{"compound": "LiClO₄", "space_group": "#82", "method": "r²SCAN", "formation energy [eV/atom]": -0.64, "observed": "LiClO4 (Pnma): formation enthalpy -382.2 kJ/mol (298 K)"}